Compound  Space group  Case  Functional  Remark  Result
a-InGaZnO4 (cooling rate 270 K/ps)  -  In atom (bonded to 5 O; to 6 O without the defect; 3.68 Å from the defect) at an O vacancy holding one H (charge -1; as H on metal; the missing O was bonded to 2 In and 2 Zn; nearest metals Zn at 1.9 Å, In at 2.0 Å, In at 2.5 Å, Zn at 2.8 Å and In at 3.5 Å)  HSE06 on r2SCAN geometries  such values missed their lab check, which had only other elements; a learned potential made the glass; metals trap two of the electrons, and in HSE06 such forms are almost never as stable as charge +1; includes a lasting rearrangement of the glass; the sign means little, as η is near 1  ¹¹⁵In NQCC (C_Q) 215 MHz
Ni2Si  Pnma, No. 62  (111) facet, outer planes as cut: Ni/Si/Si/Ni2 at depths of 0.0/0.6/0.8/1.0 Å, axes: 5.0 × 3.7 × 7.0 Å  r2SCAN+rVV10//rev-vdW-DF2  not checked against measurements  surface formation energy (at mid-range chemical potentials) 2.41 J/m2
aqueous equilibrium [Zr(H2O)8]⁴⁺ + Cl⁻ ⇌ [ZrCl(H2O)7]³⁺ + H2O  -  -  PBE0-D3(BJ)/SMD//B3LYP-D4 with 12 explicit outer waters  the same calculation in ωB97M-V/SMD missed its lab check; the method's mean absolute error on like measurements is 2.2 log units  log10 of the association constant at 25 °C 0.7
Q³ α-cristobalite SiO2(101) surface (4.9 SiOH nm⁻²)  -  band of the O-H stretch of OH bonded to Si (3 modes per cell) at the reacting site before the step O-H* + SiMe3Cl → O-SiMe2Cl* + CH4, cell covering 1.6 square nanometres  PBEsol  not checked against measurements  integrated IR absorption intensity per cell, polarised along the surface normal 4.5 km/mol
CH2C(O)O* dissociation into CH2* and CO2* on Mo(111)  -  -  r2SCAN+rVV10//rev-vdW-DF2  the same calculation in rev-vdW-DF2 missed its lab check  activation energy from the adsorbed reactant 1.29 eV
the gas-phase dissociative ionization e⁻ + RhCp(CO)(N2) → Rh(CO)(N2)⁺ + Cp + 2 e⁻  -  -  ωB97M-V//ωB97X-D3(BJ)  not checked against measurements  0 K thermochemical threshold energy 10.58 eV
clean TiN(100) surface  -  reaction MoCl5 → MoCl4* + Cl* at a full inhibitor layer of thiophene (bound by thiophene → C4H3S* + ½ H2; 3.9 per nm²), less one molecule per cell,, 1.78 nm² periodic slab, gas held at 10 Pa  transition-state theory on r2SCAN+rVV10  not checked against measurements; with estimated vibrations  Arrhenius activation energy for reaction from the adsorbed state (400 °C) 0.32 eV; log10 of the forward prefactor in s⁻¹ at 400 °C, with the adsorbed state as the initial state 13.2; log10 k_fwd (k_fwd in s⁻¹, adsorbed reactant) at 400 °C 10.8; log10 of the rate constant of the reverse reaction in s⁻¹ at 400 °C 7.5
hydroxylated monoclinic HfO2(001), with 7.6 bridging OH per nm²  -  reaction O-H* + WF6 → O-WF5* + HF (first ligand exchange), calculated in a cell of 1.06 square nanometers  r2SCAN+rVV10  other bonds change too  zero-point energy correction to the reaction energy (separated reactants to separated products) -0.05 eV
LiPd  P-6m2, No. 187  -  r2SCAN + spin-orbit coupling + Boltzmann transport  the same calculation in r2SCAN missed its lab check  ρ_a(295 K), phonon-limited 2.31 micro-ohm cm; phonon-limited electrical resistivity along c at 295 K 9.64 micro-ohm cm; directionally averaged electron-phonon resistivity at 295 K 3.09 micro-ohm cm
the reaction SiH2N(C(CH3)(NCH3))(CH3)* → SiHN(C(CH3)(NCH3))(CH3)* + H* on Co/Si-terminated CoSi(100)  -  -  rev-vdW-DF2  -  r(Si···H) of the scissile bond in the transition structure 2.39 Å; magnitude of the TS imaginary frequency with the slab atoms held fixed 251 cm⁻¹; Bader charge on the adsorbate in the transition state (net) -0.35 e; zero-point energy correction to the forward activation energy -0.08 eV
gas-phase EI fragmentation SiFCl + e⁻ → [SiCl]⁺ + F + 2e⁻  -  -  r2SCAN-D4//ωB97X-D3(BJ)  not checked against measurements  0 K thermochemical threshold energy 13.73 eV
cleavage of the Si–N bond of the silicon nitride cluster model SiF3-NHSiH3 by NH3 in aqueous solution  -  extra explicit waters: 3, etchant: 1 M, mechanism: associative  PBE0-D3(BJ)/SMD//B3LYP-D4  this method missed its lab check; ωB97M-V's Si-N barriers are far below those from measured etch rates  Gibbs energy of activation at 25 °C taken as the largest increase from the reactants or any preceding minimum 54.6 kJ/mol; log10 of the Eyring rate constant per bond (s⁻¹) at 25 °C and 1 M etchant 3.2
sinoite (N2OSi2)  -  vacancy-boron pair (V_N–B_Si), charge 0, C1 symmetry, atom: the defect's B, with 1 O and 2 N as neighbours  r2SCAN  -  largest eigenvalue of the on-site force-constant matrix (all other atoms held fixed) 43.4 eV/Å²; on-site force constant along the intermediate principal axis (all other atoms fixed) 35.7 eV/Å²; lowest eigenvalue of the single-atom Hessian (all other atoms frozen) 16.1 eV/Å²
the aqueous conversion of [Fe(H3SiO4)2(H2O)4]⁺ (octahedral, sextet, ligand bound by 2 O, protonated at O ×6) to [Fe(H3SiO4)2(H2O)3]⁺ (trigonal bipyramidal, sextet, ligand bound by 2 O, protonated at O ×6)  -  balanced by liquid water; ligand, in any protonation state: silicate  LC-ωPBE-D3(BJ)/SMD//B3LYP-D4 with no outer waters  not checked against measurements  ΔG°(25 °C) -1.1 kJ/mol
single Pt atom on suspended single-layer InSe with one V_Se in the top face  -  as-landed position, atom supplied from below  r2SCAN+rVV10  this method missed its lab check  Δz from the sheet mid-plane (positive upward) -2.62 Å
Si at the coincidence interface of Mo(110) with TiN(001)  -  one solute atom per 0.84 nm², matched at 12:10 surface cells, rotated by 26.2°, TiN strained by -1.9% and -4.1%  r2SCAN  not checked against measurements; an idealized interface, with no sites tried inside the TiN  lowest segregation energy, referenced to a substitutional site in bulk Mo (negative values favour segregation) -1.51 eV